DFT results

rhombohedral Ga4Al3P7 (R3m) by GFN1-xTB (tight binding) -> elastic stiffness c44 33.13 GPa, ν_H 0.273, hardness (Vickers, empirical estimate) 5.563 GPa, longitudinal sound speed in the polycrystalline material 6.166 km/s, transverse sound velocity v_t of the polycrystalline aggregate 3.445 km/s, θ_D^el 407.3 K
tetragonal BaCaPb2O6 (P4/mmm) by SevenNet-l3i5 (machine-learned potential) -> minimum optical phonon frequency ω_min at the Γ point (imaginary modes negative) -183.8 cm-1